Computed values

crystal  space group  case  experiment  functional  computed band gap [eV]
trigonal MoBr6  P-31m  at 4.5 gigapascals  -  HSE06+D3(BJ)  0.37
Li6PO5Br  F-43m  on the lattice of Li6PO5Cl  -  DSH  9.28
tetragonal TiIr  P4/mmm  -  TiIr (phase not stated): band gap = 0 eV (a metal, no gap)  HSE06  0.00
Ba2ScZrO6  C2/m  on the lattice of Ba2YZrO6  -  MS-B86bl  0.00
tetragonal Cu2Co2PtNi  P4/mmm  -  -  r2SCAN+SOC  0.00
orthorhombic LiO2Cl  Cmcm  at 2 gigapascals  -  GW (G0W0@HSE06)  6.74
rhombohedral VNb4  R-3m  same cell size and shape as VMo4  -  HSE06  0.00
tetragonal Lu4Au3Li  P4/mmm  same cell size and shape as Y4Au3Li  -  LDA  0.00
SnPtS2TeSe  C2/m  -  -  HSE06+D3(BJ)  1.02
trigonal BaMgO2  P3121  -  -  HSE06  4.71
cubic MgScPtZn  F-43m  -  -  HISS  0.00
CaAuO2  C2/m  -  -  mBJ  1.57
hexagonal NaAcSbH  P-6m2  uniaxial [0001] strain of +1%  -  TASK  1.75
ZnWO4  P2/c  -1% uniaxial strain along [010]  -  AM05  2.84
orthorhombic CaS3  Aea2  (001) plane strained biaxially by -2.25%  -  PBEsol  0.72
tetragonal MgPdAu6  I4/mmm  -  -  WC  0.00